Calculated properties

pyridine adsorbed on bare Rh(111) (coverage 1.01 per nm², intact) was studied in rev-vdW-DF2, where its shortest bond from adsorbate N to surface Rh equals 2.10 Å.